First-principles data

1. RhCu6 in R-3m: DFT-r2SCAN E_form 0.04 eV per atom
2. Fe₂ThSiC in Cmcm: r2SCAN+rVV10 E_form -0.44 eV per atom
3. strontium platinum phosphide SrPt₄P₆ in C2/c: DFT-r2SCAN net magnetic moment μ 0.00 μB/atom
4. rock-salt zirconium(IV) carbide: DFT-r2SCAN E_form -1.00 eV per atom; vs experiment: formation enthalpy -181.7 kJ/mol, or -0.9416 eV/atom (B1, 298 K)
5. scandium magnesium nitride Sc₆Mg₂N in Fm3̄m, (110) face: DFT-r2SCAN E_vac − EF 3.46 eV
6. Rb₂TeS in Pnma: r2SCAN+rVV10 shear modulus μ 11 GPa, elastic modulus 28 GPa
7. Er₅GeS₄ in I4/m, (001) face: DFT-r2SCAN adsorption energy of the undissociated NH₃ molecule with the r²SCAN meta-GGA -0.97 eV
8. copper scandium selenide CuScSe₂ in C2/m: r2SCAN+rVV10 bulk elastic modulus 65 GPa
9. zinc monoxide: r2SCAN+rVV10 E_form -1.67 eV per atom; vs experiment: formation enthalpy -351 kJ/mol (hexagonal, 298 K)
10. Ca₃Au₄ intermetallic in R3̄: r2SCAN+rVV10 degree of elongation of the equilibrium particle shape 1, flatness of the minimum-surface-energy crystal shape 1, surface area fraction of the dominant form on the equilibrium crystal shape 31 %, area-weighted mean surface energy from the Wulff construction 0.92 J/m2, 5 nm particle formation energy -0.622 eV per atom, degree of sphericity of the equilibrium crystal habit 0.96
11. Cu2CdGeTe4 in I-42m, (001) surface: RPBE RPBE adsorption energy of H 0.96 eV
12. La3MgAl2 in P4/mmm: DFT-r2SCAN E_form -0.29 eV per atom
13. N6SO2 in C2/c, (201) surface: r2SCAN+rVV10 specific surface energy 0.13 J/m2
14. LiSc3Te4 in I4/mmm, (100) surface: DFT-r2SCAN (remark: on (100), next to Sc) DFT-r2SCAN energy of side-by-side NH₃ dissociation products -0.63 eV
15. copper zinc tin sulphide in Pmn2₁, (010) face: RPBE RPBE adsorption energy of O 2.26 eV, *OH adsorption energy ΔE from RPBE 1.30 eV, ΔE_O* − ΔE_OH* from RPBE 0.96 eV
16. lithium beryllium phosphide LiBe₄P₃ in R3̄m: DFT-r2SCAN bulk elastic modulus 73 GPa
17. Ta₅Mo intermetallic in P4/mmm, (103) face: DFT-r2SCAN specific surface energy 2.66 J/m2
18. Ti₄MnRu₃ intermetallic in P4/mmm, (102) face: DFT-r2SCAN specific surface energy 2.79 J/m2
19. Ba₅Zn₆ intermetallic in Cmmm: DFT-r2SCAN shear modulus μ 5 GPa, elastic modulus 15 GPa
20. K2NaFeO3 in P-1: r2SCAN, with faces that a learned potential relaxed and DFT didn't energy of formation of a 5 nm nanocrystal based on surface slabs optimised with an ML potential instead of DFT -1.559 eV per atom
21. CaSc2O in R-3m: DFT-r2SCAN E_form -1.39 eV per atom
22. Al₁₄Hf₃₅C₂₁Br in R3, NM calculation: DFT-r2SCAN E_form -0.82 eV per atom
23. magnesium zinc tin oxide MgZnSnO₄ in Imma: DFT-r2SCAN surface V_O formation energy 2.88 eV
24. scandium rhodium oxide ScRhO₃ in P2₁/c: DFT-r2SCAN net magnetic moment μ 0.00 μB/atom
25. monoclinic cobalt monogermanide, compare: structure: DFT (LDA) LDA equilibrium volume 12.48 Å³ per atom, LDA formation energy -0.331 eV per atom
26. potassium beryllium phosphate in Pna2₁: DFT-r2SCAN E_form -2.70 eV per atom
27. lanthanum platinum oxide La₄PtO₈ in C2/m, (110) face: r2SCAN+U+rVV10 specific surface energy 0.86 J/m2
28. TiSnO4 in I41md, no spin: r2SCAN+U+rVV10 E_form -2.61 eV per atom
29. WRh intermetallic in Pmma: DFT-r2SCAN E_form -0.14 eV per atom
30. Ba15PdHf16O48 in Imm2: DFT-PBEsol E_form -3.33 eV per atom
31. magnesium niobium nitride MgNbN₂ in P6₃/mmc, (101̄1) face: DFT-r2SCAN specific surface energy 2.12 J/m2
32. calcium bismuth oxide CaBi₂O₆ in P3̄1m, C in an interstitial position: r2SCAN, against HSE06's band edges donor depth below Ec 0.47 eV